PBEsol run on Σ43 (335)[1-10] symmetric tilt grain boundary in fcc Cu, tension along z (GB normal) at 0 K, ε_xx = ε_yy = 0, 44-site bicrystal, min. width 2.5 Å, inter-GB distance 12 Å, ENCUT = 450 eV, ε_zz referred to the pure bicrystal length, σ_zz > 0 for tension (remark: the cell's two boundaries interact) finished: σ_nn(ε = 16.5%) = 19.0 GPa, σ_nn(ε = 17.25%) = 19.3 GPa